the transition state of the gas-phase reaction Hf(N(CH3)2)3Cp + cyclo[NHSiH2NHSiH2] → Hf(NHSiH2NHSiH2(cyclo[CHCHCHCHCH]))(N(CH3)2)3 (singlet path; second reactant: a molecular model of a silazane ring of two Si; surface modeled: silicon nitride) was studied in ωB97X-D3(BJ) (remark: another of the model's groups binds in the highest saddle, which may lie too low), where its Si-C distance (forming bond) equals 2.29 Å and its Si-C Mayer bond order (forming bond) equals 0.46.

Within ωB97X-D3(BJ), the transition state of the gas-phase ligand exchange Si(CH2CH3)2(CH3)2 + Zn(C2H5)2 → Si(CH2CH3)3(CH3) + Zn(C2H5)(CH3) (singlet path) is found to have a Si-C distance (breaking bond) of 2.39 Å, a Si-C Mayer bond order (breaking bond) of 0.42, a Zn-C distance (breaking bond) of 2.10 Å, a Zn-C Mayer bond order (breaking bond) of 0.56, a Si-C distance (forming bond) of 2.43 Å and a Si-C Mayer bond order (forming bond) of 0.41.

Within B3LYP-D4/C-PCM, the first transition state in the aqueous cleavage of the Si-C bond of Si(OH)-CH2 at a corner of the cage Si4(CH2)6, whose other corners bear H (a cluster model of SiC) by water (3 further explicit waters, in pure water, dissociative path; at this point: Si-C breaks and 3 H transfers) is found to have a Si-C distance (bond to the leaving group) of 2.060 Å and a magnitude of the imaginary frequency of 1157 cm-1.

the product complex of the gas-phase reaction Ru(C2H5)Cp(CO)2 + Si(OH)3(Si(OH)3) → Ru(Si(OH)3)Cp(CO)2 + Si(OH)3(CH2CH3) (singlet; second reactant: a molecular model of an oxygen vacancy, which is an Si-Si bond; surface modeled: silica) was studied in ωB97X-D3(BJ), where its Si-C distance (bond that the reaction forms) equals 1.85 Å and its Si-C Mayer bond order (bond that the reaction forms) equals 1.12.

the gas-phase ligand-exchange reaction SiH2ClCH3 + BH3 → SiH3Cl + BH2CH3 was studied in ωB97X-D3(BJ), where its Si-C distance (reacting bond in the first reactant) equals 1.86 Å, its Si-C Mayer bond order (reacting bond in the first reactant) equals 1.13, its Hirshfeld charge on the Si in the first reactant equals 0.35 e, its B-H distance (reacting bond in the second reactant) equals 1.20 Å, its B-H Mayer bond order (reacting bond in the second reactant) equals 0.98 and its Hirshfeld charge on the B in the second reactant equals 0.18 e.

Within B3LYP-D4/C-PCM, aqueous Si(CH3)(OH)2-CH3 (before any attack on the bond shown by the dash) is found to have a Si-C distance (bond to the leaving group) of 1.857 Å.